Ba2Pt2Sn (C2/c) | DFT-r2SCAN | real part of the dielectric function at 633 nm: 0.92 | optical dielectric constant (imaginary part, 633 nm): 16